## InCd₂CuS₄ [I4̄2m, #121]
GGA-PBEsol results
volume: 23 Å³ per atom

## Zn₄CdMg₃Te₈ [P3m1, #156]
PBEsol+D3 results
remark: doubtful: it includes the strain energy of another functional's geometry
formation energy: -0.4 eV per atom

## NiRuY₂ [P4/mmm, #123]
r2SCAN+rVV10 results
resistivity times mean free path, ρλ (along c): 12.38 10⁻¹⁶ Ω m²

## Zn₇HgS₄Se₄ [P3m1, #156]
Stillinger-Weber (force field) results
remark: without LO-TO splitting
highest zone-center phonon: 455 cm⁻¹

## PtSnHf₂Te₈ [P3m1, #156]
optB86b-vdW results
remark: doubtful: it includes the strain energy of another functional's geometry
formation energy: -0.5 eV per atom

## AuRb₃I₂ [I4/mmm, #139]
HISS+SOC results
remark: without LO-TO splitting
highest zone-center phonon: 78 cm⁻¹

## rock-salt ZrN [Fm3̄m, #225], uniaxial strain ε = -1.2% along [001]
GGA-PBEsol results
phonon-limited resistivity at 300 K: 11 μΩ cm
lab value: unstrained ZrN (fcc, Fm-3m): resistivity = 21 μΩ cm

## Al₂S₃ [I4₁md, #109], fixed Ga₂S₃ cell
DFT-LDA results
calculated band gap: 2.9 eV
lab value: unstrained Al2S3 (α, P61): band gap = 4.1 eV (300 K)

## BiCdCaNa [F4̄3m, #216]
r²SCAN results
remark: doubtful: the gap is so narrow that the bands may be inverted
hole mass (harmonic mean over directions): 0.389 m_e

## AlAsO4 [I-4]
HSE results
calculated smallest direct gap: 6.514 eV

## Ce₃NaRb₂S₆ [C2/m, #12]
PET-OMat-S (machine-learned potential) results
volume: 29 Å³ per atom

## Nb₅Ti [Cmmm, #65]
GGA-PBEsol results
lowest optical phonon at the zone centre (negative if imaginary): 108.9 cm⁻¹